Computed values

HfSc2Cu (P4/mmm, No. 123); HSE06; density of electronic states g(E) within roughly 0.4 eV on either side of the Fermi level 0.823 states/eV per atom
YNi2Ge2 (P4/nmm, No. 129); r2SCAN; density of electronic states g(E) within roughly 0.4 eV on either side of the Fermi level 0.519 states/eV per atom
Nb6CoRh (P-4m2, No. 115), (2+2) SL; HSE06; density of electronic states g(E) within roughly 0.4 eV on either side of the Fermi level 0.574 states/eV per atom
Ni2Pd2Si (Cmmm, No. 65), (1+1) SL; SOGGA; density of electronic states g(E) within roughly 0.4 eV on either side of the Fermi level 0.771 states/eV per atom